First-principles data

formula & space group & method & resistivity times mean free path along worst axis [×10⁻¹⁶ Ω m²] \\
\hline
orthorhombic Mg14ZrGa & Amm2 & DFT (r2SCAN) & 20.2 \\